Calculated properties

lanthanum(III) telluride (space group R-3c, no. 167) | DFT-PBEsol | minimum optical phonon frequency ω_min at the Γ point (imaginary modes negative): 18.31 cm-1 | Tr(κ_L)/3 at 300 K: 0.669 W/(m K) | phonon thermal conductivity perpendicular to the c-axis at 300 K: 0.611 W/(m K) | c-axis component of the lattice thermal conductivity tensor at 300 K: 0.785 W/(m K) | orientation-averaged phonon thermal conductivity at 300 K for isotopically pure material: 0.670 W/(m K) | average high-frequency dielectric constant: 8.396; vs lab value: La2Te3 (Th3P4 type, I-43d): thermal conductivity 0.7 W/(m K)
SnFe3Ge2 (space group P6/mmm, no. 191) | PET-OMat-S (machine-learned potential) | elastic constant C44: 56.34 GPa | ν_H: 0.257 | isotropic aggregate V_P: 4.873 km/s | aggregate shear-wave velocity V_S: 2.786 km/s | Debye temperature from elastic constants: 370.9 K
Sn3S2Se4 (space group P3m1, no. 156) | HSE06+D3(BJ) | minimum optical phonon frequency ω_min at the Γ point (imaginary modes negative): 24.81 cm-1
InScGe2O7 (space group C2, no. 5), constrained to the YScGe2O7 lattice | DFT-r2SCAN | static k value: 12.0
BaMgAg2Ga (space group Imm2, no. 44) | DFT-HSE06 (remark: doubtful: it relaxed to a cell whose proportions differ from the given one's by over 8%) | near-Fermi-level density of states (DOS, window half-width ≈ 0.2 eV): 0.492 states/eV per atom
GaAl3N3P (space group Amm2, no. 38) | DFT-HSE06 (remark: doubtful: it includes the strain energy of another functional's geometry) | ΔH_f: -0.87 eV atom⁻¹
LiTaPtZn (space group F-43m, no. 216) | HSE12s | calculated energy band gap: 1.39 eV
BaIrGa2 (space group R-3m, no. 166) | PET-OMat-S (machine-learned potential) | cell volume per atom: 24.2 Å³/atom
Pb2SnSTe2 (space group P3m1), at 6 GPa | LAK | cell volume per atom: 29.8 Å³/atom
InGa4N5 (space group R3m, no. 160) | DFT-HSE06 | calculated energy band gap: 1.80 eV; vs lab value: In0.20Ga0.80N (alloy, P63mc): band gap 2.4 eV (film, 298 K, n-type, corrected for Fermi energy using interpolated electron mass, resonant Raman scattering)
W3As4 (space group I4/mmm, no. 139) | HISS | calculated energy band gap: 0.00 eV
SnCdSeTe (space group P63mc, no. 186) | r²SCAN+rVV10 | mass density: 5.507 g/cm3 | mean nearest-neighbour (NN) spacing: 2.750 Å | lattice constant a: 4.250 Å | lattice parameter c: 16.87 Å | average nearest-neighbor distance at the 3-coordinate Cd site: 2.580 Å
LaZr2Ir2 (space group I4/mmm, no. 139), under 3 GPa pressure | PET-MAD-S 1.6 (machine-learned potential) | minimum optical phonon frequency ω_min at the Γ point (imaginary modes negative): 64.21 cm-1
CuGaBr4 (space group I-4, no. 82) | DFT-PBEsol | minimum optical phonon frequency ω_min at the Γ point (imaginary modes negative): 40.90 cm-1 | average high-frequency dielectric constant: 4.122 | polarization-averaged long-wavelength refractive index: 2.030
NaLi2LaP2 (space group P-3m1, no. 164) | DFT-r2SCAN | cell volume per atom: 19.1 Å³/atom
ZnCd4Se5 (space group R3m) | DFT-r2SCAN | mass density: 5.476 g/cm3 | mean nearest-neighbour (NN) spacing: 2.593 Å | lattice constant a: 4.264 Å | lattice parameter c: 52.57 Å | average nearest-neighbor distance at the 4-coordinate Zn site: 2.530 Å
Lu2Pt2Ga (space group C2/m) | MACE-MPA-0 (machine-learned potential) | cell volume per atom: 19.9 Å³/atom
La6Te4SO (space group C2/m) | DFT-HSE06 | calculated energy band gap: 0.00 eV
Ba2TlTaO6 (space group Fm-3m), -1.6% uniaxial strain along [001] | DFT-HSE06 | cell volume per atom: 14.8 Å³/atom
Hf2WB2 (space group P4/mbm) | vdW-DF-cx | calculated energy band gap: 0.00 eV
TaW3 (space group P4/nmm) | SevenNet-0 (machine-learned potential) | polycrystalline shear modulus in the Voigt-Reuss-Hill approximation: 29.88 GPa | VRH Young's modulus: 86.31 GPa | elastic constant C11: 321.6 GPa | elastic constant C12: 245.8 GPa | elastic constant C13: 226.1 GPa | elastic constant C33: 296.4 GPa
La4PAsSb2 (space group P2/m, no. 10), uniaxial strain ∥ [001]: +0.5% | rev-vdW-DF2 | near-Fermi-level density of states (DOS, window half-width ≈ 0.2 eV): 0.140 states/eV per atom
W3Si5Ge (space group C2, no. 5) | DFT-HSE06 | cell volume per atom: 13.6 Å³/atom
Ag3SO4F (space group P-43m, no. 215), uniaxial strain ∥ [110]: -1% | DFT-r2SCAN (remark: without LO-TO splitting) | maximum zone-center phonon frequency (no LO-TO splitting): 1058 cm-1